1. hexagonal FeInO₃: r²SCAN+U net magnetization μ₀M with unconstrained spin directions 0.00 T, ΔE = E(FM) − E(lowest order, noncollinear included) 202 meV per magnetic atom
2. D019 Mn₃Ga (P6₃/mmc, #194): r2SCAN net magnetization μ₀M with unconstrained spin directions 0.00 T, ΔE = E(FM) − E(lowest order, noncollinear included) 171 meV per magnetic atom
3. Mn3Ir (P63/mmc): r2SCAN net magnetization μ₀M with unconstrained spin directions 0.00 T, ΔE = E(FM) − E(lowest order, noncollinear included) 390 meV per magnetic atom